DFT results

| Formula | Space group | Theory | Remark | Highest zone-center phonon [cm⁻¹] |
|---|---|---|---|---|
| intermetallic LaYSn2 | P4/mmm, No. 123 | HSE06 hybrid DFT | without LO-TO splitting | 144 |